Calculations on Pb-site Sn (Sn_Pb) in Au2 Pb1 Y2 [P42/mnm] (1 out of 8) with DFT-r2SCAN yield a substitutional energy of -0.22 eV.
With PET-MAD-S 1.6+D3(BJ) (machine-learned potential), we obtain for Cd-site Bi (Bi_Cd) in Ba2 Cd1 Se3 [Pnma] (1 out of 8) a substitutional energy of 2.10 eV.
Calculations on Co-site Ir (Ir_Co) in Co1 W1 [P63/mmc] (1 out of 18) with DFT (LDA) (remark: doubtful: it includes the strain energy of another functional's geometry) yield a substitutional energy of 0.15 eV.
With DFT-HSE06, we obtain for Sb-site Se (Se_Sb) in ordered In0.5Ga0.5P0.5Sb0.5 [P3m1] (1 out of 9) (remark: doubtful) a substitutional energy of 0.19 eV.
Calculations on Y-site Cd (Cd_Y) in YB4 (yttrium tetraboride) [P4/mbm] (1 out of 8) with r²SCAN+SOC yield a substitutional energy of 4.96 eV.
With DFT (LDA), we obtain for As-site Si (Si_As) in As3 Ti4 [I-43d] (1 out of 12) (remark: doubtful: it includes the strain energy of another functional's geometry) a substitutional energy of 0.56 eV.
Calculations on Zn-site Ga (Ga_Zn) in Ag1 Cu1 Sn1 Te4 Zn1 [I-4] (1 out of 5) with DFT-r2SCAN (remark: doubtful) yield a substitutional energy of 0.32 eV.
Calculations on Si-site In (In_Si) (next to 1 Ge and 3 Si) in ordered Si0.5Ge0.25Sn0.25 [P2/m] (1 out of 16) with r²SCAN+SOC yield a substitutional energy of -0.28 eV.
Calculations on Pd substituting for Ag (next to 8 Ag and 4 Ga) in Ag6GaSn [P4/mmm] (1 in 24) with DFT-HSE06 (remark: doubtful: it includes the strain energy of another functional's geometry) yield a substitutional energy of -0.87 eV.
Calculations on Se substituting for S (site 4 of 10) in Hf2Zr2NbS10 [P3m1] (1 in 30) with rMS-RPBEl (remark: doubtful: it includes the strain energy of another functional's geometry) yield a substitutional energy of 0.34 eV.
Calculations on Cd-site Sn (Sn_Cd) in Cd1 Cu2 Ge1 Te4 [I-42m] (1 out of 5) with DFT-r2SCAN (remark: doubtful) yield a substitutional energy of 1.29 eV.
Calculations on Cu-site Pt (Pt_Cu) in Ag1 Cu2 Sc4 Zn1 [R-3m] (1 out of 8) with MACE-MPA-0 (machine-learned potential) yield a substitutional energy of -2.16 eV.
With DFT-r2SCAN, we obtain for Si-site Ge (Ge_Si) in Mg1 Ni1 Si1 [I4/mmm] (1 out of 10) a substitutional energy of 0.15 eV.
Calculations on S-site Te (Te_S) (next to 2 Ca and 4 Ge) in Ca3 Ge1 S4 [Pmm2] (1 out of 16) with DFT (LDA) (remark: doubtful: it includes the strain energy of another functional's geometry) yield a substitutional energy of 1.12 eV.
Calculations on Si-site B (B_Si) in orthorhombic barium orthosilicate [Pnma] (1 out of 4) with DFT-r2SCAN yield a substitutional energy of 4.08 eV.
Calculations on Ti-site Sc (Sc_Ti) (site 2 of 2) in C2 In1 P1 Ti4 [P-6m2] (1 out of 16) with vdW-DF3-opt1 (remark: doubtful: it includes the strain energy of another functional's geometry) yield a substitutional energy of 0.36 eV.
With DFT-r2SCAN, we obtain for Si-site Rh (Rh_Si) (4-fold site) in benitoite-type BaSi4O9 (1 out of 8) a substitutional energy of 8.58 eV.
Calculations on S-site Sb (Sb_S) (site 3 of 3) in a sheet of ordered PtS1.5Se0.5 (1 out of 18) with MS-PBEl (remark: doubtful: it includes the strain energy of another functional's geometry) yield a substitutional energy of 1.15 eV.
With DFT-PBEsol, we obtain for P-site Sb (Sb_P) (site 2 of 2) in ordered MgSiP1.5As0.5 [C2] (1 out of 12) a substitutional energy of 1.05 eV.
Calculations on Si substituting for Ga in Ca5GaGe2 [I4/mcm] (1 in 4) with r²SCAN+SOC (remark: doubtful: it includes the strain energy of another functional's geometry) yield a substitutional energy of -0.34 eV.
With r²SCAN+D3(BJ)-ATM+SOC, we obtain for Si-site Ga (Ga_Si) (3-fold site) in Pt1 Si2 Zr1 [Cmcm] (1 out of 36) (remark: doubtful: it includes the strain energy of another functional's geometry) a substitutional energy of 0.49 eV.
Calculations on N-site P (P_N) in Ag1 Ba2 N1 Rh1 [P4/mmm] (1 out of 6) with DFT-PBEsol yield a substitutional energy of 0.30 eV.
With DFT-PBEsol, we obtain for Bi substituting for Te (3-fold site) in RuFeTe4 [P2/m] (1 in 16) a substitutional energy of 0.75 eV.
Calculations on Au substituting for Pt in SrMg2Pt [R3m] (1 in 8) with DFT-PBEsol yield a substitutional energy of 0.40 eV.
Calculations on Hf-site Sr (Sr_Hf) in cotunnite hafnium oxide [Pnma] (1 out of 16) with DFT-PBEsol yield a substitutional energy of 7.08 eV.
With DFT (LDA), we obtain for Se-site N (N_Se) (next to 1 Sb and 2 Y) in K2 Sb1 Se4 Y1 [P2/m] (1 out of 16) (remark: doubtful: it includes the strain energy of another functional's geometry) a substitutional energy of 2.52 eV.
With PET-OMat-S (machine-learned potential), we obtain for Cu-site Mo (Mo_Cu) in stannite copper zinc germanium sulfide [I-42m] (1 out of 10) a substitutional energy of 2.38 eV.
Calculations on Sn-site In (In_Sn) (next to 3 Ge and 1 Sn) in ordered Sn0.375Ge0.375Si0.25 [Pm] (1 out of 12) with PET-MAD-S 1.6 (machine-learned potential) yield a substitutional energy of 0.01 eV.
Calculations on Si-site Cr (Cr_Si) in D03 trimanganese silicide (1 out of 8) with DFT-r2SCAN (remark: doubtful: two programs disagree under PBEsol) yield a substitutional energy of 3.07 eV.
With SOGGA, we obtain for Zn-site Ga (Ga_Zn) in Ag3 Sr2 Zn1 [Fmmm] (1 out of 6) (remark: doubtful: it includes the strain energy of another functional's geometry) a substitutional energy of -0.29 eV.
Calculations on Ag-site Mg (Mg_Ag) in Ag1 Au1 Cu4 Sn2 [Amm2] (1 out of 4) with DFT-r2SCAN yield a substitutional energy of -0.42 eV.
Calculations on Ge-site Sn (Sn_Ge) in Ge1 Sc2 [P4/nmm] (1 out of 8) with DFT-HSE06 yield a substitutional energy of 0.48 eV.